compound & space group & case & functional & remark & result \\
\hline
GaAlSb₂ & No. 115 & W substitutional on Ga, ordered phase of the alloy & DFT-HSE06 & - & most positive stable charge 1 e \\
Al2SbAs & P-4m2 & Pd on Al's site, an ordered alloy & DD-RSH-CAM & - & most positive stable charge 1 e \\
α-quartz GeO2 & P3121 & interstitial Fe & DFT-HSE06 & a lower state may be missing; a further charge may be stable; this method missed its lab check & most positive stable charge 3 e; minimum stable charge q_min 0.00 e \\
MgZnSe2 & P-4m2 & interstitial Na, an ordered alloy & DFT-HSE06 & a lower state may be missing; this method missed its lab check & most positive stable charge 1 e; minimum stable charge q_min 0.00 e \\
HfZrO4 & P21 & Zn on Hf's site, an ordered alloy & DD-RSH-CAM & - & most positive stable charge 2 e; minimum stable charge q_min -2 e \\
tetragonal BaTiO₃ & No. 99 & interstitial K & r2SCAN with HSE06 band edges & the perfect host is probably unstable at 0 K; a lower state may be missing & most positive stable charge 1 e; minimum stable charge q_min 0.00 e \\